Simulation summary

PBEsol predicts that the solute Al on the (111) surface of Cu (Fm-3m) (unreconstructed, with the B step (close-packed, with a triangular microfacet), on the vicinal (332) surface with terraces 11.7 Å wide, one Al per 7.6 Å of step, with Al as an adatom on the terrace, in an hcp hollow) has a height above the unrelaxed terrace of 1.81 Å and a shortest Al-Cu distance of 2.37 Å.
optB88-vdW//rev-vdW-DF2 gives the surface reaction MoCl4_ads + Si_ads → MoCl3_ads + SiCl_ads on Si-terminated tetragonal MoSi2(112) (remark: the same calculation in rev-vdW-DF2 missed its lab check; the surface itself rearranges) an activation barrier from the separately adsorbed reactants of 0.60 eV.
DD-RSH-CAM gives a substitutional Na impurity at the Sr site (Na_Sr) in cubic strontium titanium trioxide (remark: this method missed its lab check) a transition level above valence band (+1/-1) of 1.15 eV and a transition level below conduction band (+1/-1) of 3.12 eV.
HSE06 ΔSCF on r2SCAN geometries gives a H–C defect pair (H_i–C_O) in hafnium zirconate (HfZrO4) (Pc) (polar orthorhombic phase, Hf and Zr in alternate (001) planes, charge +3, on the O site with 2 Zr at 2.04 to 2.16 Å and 1 Hf at 2.13 Å, atom: O with 1 C at 1.45 Å, 2 Zr at 2.20 to 2.28 Å and 1 Hf at 2.36 Å, 1.4 Å from the defect) (remark: such values missed their lab check) a core-level O 1s binding-energy shift (relative to the same site in the perfect crystal) of 2.76 eV and a core-level O 1s binding-energy shift (relative to the mean over O's sites in the perfect crystal) of 2.52 eV.